Computed values

| formula | symmetry | case | functional | remark | antisite pair formation energy (nearby sites) [eV] |
|---|---|---|---|---|---|
| tetragonal ordered PbZr₀.₅Ti₀.₅O₃ | No. 99 | Ti–Zr antisite pair, charge: 0 | r²SCAN | - | 0.32 |
| orthorhombic Rh1 Si1 Ti1 | No. 62 | Rh–Ti antisite pair, charge: 0 | r²SCAN | - | 1.42 |
| trigonal O8 W2 Zr1 | No. 164 | W–Zr antisite pair, charge: 0 | r2SCAN+rVV10 | - | 3.12 |
| tetragonal Ag2 Si2 Sr1 | No. 139 | Ag–Si antisite pair, charge: 0 | r²SCAN | - | 0.74 |
| orthorhombic O8 V3 Zn1 | No. 45 | V–Zn antisite pair, charge: 0 | r2SCAN+U | - | 0.14 |
| β-Ge3N4 | P63/m | Ge and N on each other's sites, charge: 0 | r²SCAN | ends as another defect, in which an exchanged atom lies far from the site that it was given | 7.18 |
| Ta4Ni2N | Fd-3m | Ni and Ta on each other's sites, charge: 0 | r²SCAN | - | 1.98 |
| monoclinic C2 N2 S2 Sr1 | No. 15 | N–S antisite pair, charge: 0 | r²SCAN | - | 0.60 |